DFT results

## zinc-blende MgO
rigid-ion Morse (force field) results
relative energy vs. the P63/mmc polymorph: 64.26 meV/atom

## w-BN (P63mc)
DFT (LDA) results
remark: doubtful: it includes the strain energy of another functional's geometry
relative energy vs. the P63/mmc polymorph: -44.26 meV/atom

## delafossite CuGaO2 (R-3m)
PET-OMAD-S (machine-learned potential) results
relative energy vs. the P63/mmc polymorph: -0.16 meV/atom

## V2CGe (R3m)
LDA (VWN) results
remark: doubtful: it includes the strain energy of another functional's geometry
relative energy vs. the P63/mmc polymorph: 27.41 meV/atom